Calculated properties

When an O atom (bonded to 3 In and 1 Zn; 2.07 Å from the defect) at interstitial H (charge -1; as a hydroxyl; nearest metals Ga at 2.2 Å, Zn at 2.3 Å, In at 2.4 Å, In at 3.0 Å and In at 3.0 Å) in amorphous InGaZnO_x (In/Ga/Zn molar ratio 2/1/1) is calculated with HSE06 on r²SCAN geometries (remark: such values missed their lab check; a learned potential made the glass; it may ionize in a larger cell; metals trap two of the electrons, and in HSE06 such forms are almost never as stable as charge +1), the electric quadrupole coupling constant C_Q of the O-17 nucleus is 1.57 MHz.
When a freestanding HfO2 membrane with (011) faces and 8 cation layers, derived from the antipolar orthorhombic Pbca polymorph (indexed on a 10.0 × 5.2 × 5.0 Å cell, with 6 H2O taken up on each face per 72 Å² cell) is calculated with r²SCAN+rVV10 (remark: not checked against measurements), the avg. bond length (cation layer no. 1 from the surface, top/bottom avg.) is 2.114 Å, the avg. bond length (cation layer no. 2 from the surface, top/bottom avg.) is 2.133 Å, the avg. bond length (cation layer no. 3 from the surface, top/bottom avg.) is 2.131 Å and the avg. bond length (cation layer no. 4 from the surface, top/bottom avg.) is 2.133 Å.
We ran PBEsol on HSE06 geometries on a Be_Al center in alpha-Al2O3 (charge +2, spin 3/2, about C3 symmetry, nucleus: Be with 3 O at 1.58 Å, part of the defect, 2.84 Å from the atom with the most spin) and found that its ⁹Be isotropic hyperfine interaction constant a is 0.24 MHz, its axial component b of the beryllium-9 hyperfine tensor (A∥ = A_iso + 2b) is -0.13 MHz, its ⁹Be quadrupole coupling constant is 2.08 MHz and its integrated spin magnetization in the atom's Voronoi volume is -0.003 electrons.
We ran r²SCAN+rVV10 on wurtzite GaN co-doped with Ca (16.7% of cation sites) and Zr (16.7% of cation sites) ((0001) film at 0% biaxial strain, one quasi-random Ga32Ca8Zr8N48 cell, lowest unconstrained path found for polarization reversal in 48 formula units) and found that its volume per cation at the transition state is 26.25 Å^3, its c/a at the transition state is 1.604 and its computed bandgap (at the transition state) is 2.0 eV.
We ran binary-encounter-Bethe (BEB) theory on G0W0 levels//ωB97X-D3(BJ) on gaseous Co(SiCl3)(CO) (name: carbonyl(trichlorosilyl)cobalt) (remark: not checked against measurements) and found that its maximum of the total ionization cross section σ_ion(E) for electron collisions is 20.3 Å² and its electron energy at the peak of the ionisation cross section is 74 eV.
We ran DFT-PBEsol on Mn substituting for W at the coincidence interface of tetragonal WSi2(110) with Si-terminated 3C-SiC(111) (one solute atom per 0.71 nm², matched at 4:9 surface cells, rotated by 0.2°, SiC strained by -1.7% and -2.5%) (remark: the same calculation in r2SCAN missed its lab check; an idealized interface, with no sites tried inside the SiC; includes a transfer of charge that parted faces wouldn't have) and found that its Δ(2γ_int) per solute atom in the Rice-Wang model, solute on the SiC fracture surface (negative = embrittling) is 2.12 eV.
When an O vacancy with added H near the interface of orthorhombic Hf0.5Zr0.5O2(100) on amorphous SiO2 (3.0 Å into the orthorhombic Hf0.5Zr0.5O2 from interface 1) is calculated with HISS (remark: one site in one model; the same calculation in HSE06 missed its lab check), the ε(+1/0) above the valence band of orthorhombic-phase Hf0.5Zr0.5O2 is 5.61 eV.
We ran PBEsol on HSE06 geometries on the Ga_Zr–Nb_Zr center in baddeleyite (ZrO2) (charge +1, spin 1/2, about C1 symmetry, nucleus: O with 1 Ga at 1.91 Å and 2 Zr at 2.04 to 2.15 Å, 2.74 Å from the atom with the most spin) (remark: a lower, rearranged state exists) and found that its a_iso(¹⁷O) is -4.11 MHz, its anisotropic ¹⁷O hyperfine coupling constant b (A∥ = a + 2b) is -9.46 MHz, its quadrupolar coupling constant χ of oxygen-17 is -1.91 MHz and its integrated spin magnetization in the atom's Voronoi volume is 0.059 electrons.
When gaseous InMe(NEtMe) (name: (ethylmethylamido)(methyl)indium) is calculated with binary-encounter-Bethe (BEB) theory on G0W0 levels//ωB97X-D3(BJ) (remark: not checked against measurements), the total electron impact ionisation cross-section at 50 eV is 19.2 Å², the total electron impact ionisation cross-section at 70 eV is 20.1 Å², the total electron impact ionisation cross-section at 100 eV is 19.5 Å², the total electron impact ionisation cross-section at 200 eV is 15.5 Å², the total electron impact ionisation cross-section at 500 eV is 9.17 Å² and the total electron impact ionisation cross-section at 1000 eV is 5.59 Å².
When the removal of one surface atom as NH3(g) on β-Si3N4(0001) (6.0 OH nm⁻², 6.0 NH nm⁻²) covered with 4.0 nm⁻² of adsorbed HF (1.50 nm² cell) is calculated with HSE06//r²SCAN+rVV10 (remark: not checked against measurements; a rebuilt layer, which a real surface needn't reach; an upper bound; the starting surface has a lower form), the energy required for removal at the least strongly held site found, any ligands being taken from the surface is 0.33 eV.
When the P_Si–Ti_Hf center in HfSiO4 in I4_1/amd, tetragonal (charge -3, spin 1, about C1 symmetry, nucleus: Ti with 7 O at 2.10 to 2.44 Å, part of the defect and with the most spin) is calculated with DD-PBE0 on HSE06 geometries, the integrated spin magnetization in the atom's Voronoi volume is 1.727 electrons.
We ran B3LYP-D4/C-PCM on the first intermediate on the H3O⁺-assisted HF route for aqueous cleavage of the Ga–O bond of Ga(OH)F(H2O)–OGa(OH)2(H2O) (cluster model of Ga2O3) (3 further explicit waters, etchant at 1 mol/L, its parts already together, a path on which the metal first binds the new group; at this point: with the bond whole and a new group other than water on the metal) and found that its Ga–O distance to the leaving group is 1.976 Å.